{"compound": "CaAg", "space_group": "Cmcm", "system": "neutral calcium monovacancy, 24-atom cell", "method": "r²SCAN+D3(BJ)", "electronic DOS in a window of about ±0.4 eV centered on the Fermi energy [states/eV per atom]": 0.497}
{"compound": "Si2GeSn (11-20)", "space_group": "P3m1", "system": "4.1 Å film, hydrogen-capped", "method": "HSE06", "VBM depth below vacuum [eV]": 5.90}
{"compound": "W3Mo2Si10", "space_group": "C2/m", "system": "substitutional aluminum impurity at the silicon site (site 3 of 5), 5% Al", "method": "PBEsol", "lattice constant a [Å]": 8.487, "cell parameter along the b axis [Å]": 3.199, "unit-cell edge length c [Å]": 15.02, "average nearest-neighbor distance at the 10-coordinate dopant site [Å]": 2.630, "change in average atomic volume [%]": 0.528}
{"compound": "In3AlGa2Se3Te3", "system": "2D sheet", "method": "PBEsol", "remark": "doubtful", "electron affinity [eV]": 4.41}
{"compound": "BiS2 (001)", "space_group": "C2/m", "system": "13.2 Å film", "method": "TPSS", "remark": "doubtful: it includes the strain energy of another functional's geometry", "surface energy [J/m^2]": 0.14}
{"compound": "MnPtSe2S2", "system": "2D sheet", "method": "PBE+U", "maximum site-projected spin moment [μ_B]": 3.524}
{"compound": "Ge2Sb2Se5", "system": "neutral Sb-on-Ge antisite in a sheet, 36-atom cell", "method": "PBEsol", "computed max. energy gap near EF [eV]": 0.458, "computed energy separation between the highest filled and lowest empty states [eV]": 0.000}
{"compound": "Ga2AlP2As (100)", "space_group": "I-4m2", "system": "3.9 Å film", "method": "PBEsol", "surface energy [J/m^2]": 0.69}